Simulation summary

compound  symmetry  theory  remark  calculated E_g (with SOC) [eV]  lab value
hexagonal Pr3MnBi5  P6_3/mcm, no. 193  r²SCAN+rVV10  4f levels left out  0.00  -
orthorhombic Yb5Si4  Pnma, no. 62  DFT (r2SCAN)  -  0.00  -
tetragonal Sr2Mg4Sn3Bi  P-4m2, no. 115  DFT (r2SCAN)  -  0.00  -
ZrBi2  Pnnm  r²SCAN+rVV10  -  0.00  -
rhombohedral ZnSn3Sb4  R3m, no. 160  hybrid DFT (HSE06)  -  0.00  -
TaNb2Sn  P4/mmm  DFT (r2SCAN)  -  0.00  -
Na4Y3InO8  R-3m  hybrid DFT (HSE06)  -  4.47  -
trigonal CuAsTeO6  P-31c, no. 163  r²SCAN+U  -  0.00  -
monoclinic Y6TeSe3S2  C2/m, no. 12  hybrid DFT (HSE06)  -  0.00  -
La2Pt4As3P  P-4m2  hybrid DFT (HSE06)  -  0.00  -
orthorhombic Ti3Sb  Pmmn, no. 59  DFT (r2SCAN)  -  0.00  Ti3Sb (A15, Pm-3n): band gap = 0 eV (a metal, no gap)
monoclinic Hf3Ni2Pd2P4  Pm, no. 6  hybrid DFT (HSE06)  -  0.00  -
tetragonal La2Ni4AuSb3  P-4m2, no. 115  DFT (r2SCAN)  -  0.00  -
orthorhombic MgAu2  Cmcm, no. 63  DFT (r2SCAN)  -  0.00  -
triclinic Au8In2Bi  P-1, no. 2  DFT (r2SCAN)  -  0.00  -
orthorhombic Ti5Sn2Sb  Pbam, no. 55  DFT (r2SCAN)  -  0.00  -
trigonal HfRh2P2  P-3m1, no. 164  DFT (r2SCAN)  -  0.00  -
orthorhombic CaCuSn3  Cmmm, no. 65  DFT (r2SCAN)  -  0.00  -
orthorhombic MnTa2NbS8  Pmm2, no. 25  r²SCAN+rVV10  -  0.00  -
monoclinic Hf2Zr3  C2/c, no. 15  DFT (r2SCAN)  -  0.00  -
monoclinic La2CuTe4  P2_1/m, no. 11  hybrid DFT (HSE06)  -  0.00  -
trigonal As2Po  P-3m1, no. 164  hybrid DFT (HSE06)  -  0.00  -
SrAuIn2  Cmcm  DFT (r2SCAN)  -  0.00  -
monoclinic Hf2ZrNi4As4  Pm, no. 6  DFT (r2SCAN)  -  0.00  -
La6RhAu2  P21/c  DFT (r2SCAN)  -  0.00  -
tetragonal V4Cr3Pt  P4/mmm, no. 123  DFT (r2SCAN)  -  0.00  -
trigonal Hf3ZrC2Se2  P3m1, no. 156  DFT (r2SCAN)  -  0.00  -
orthorhombic HfIr6Zn5  Cmmm, no. 65  DFT (r2SCAN)  -  0.00  -
KCmW2O8  C2/c  DFT (r2SCAN)  -  2.77  -
tetragonal Ba2Pt4Ga3Bi  P-4m2, no. 115  DFT (r2SCAN)  -  0.00  -
SrPtP2  P2/m  hybrid DFT (HSE06)  -  0.00  -
tetragonal CaLaSn  P4/nmm, no. 129  DFT (r2SCAN)  -  0.00  -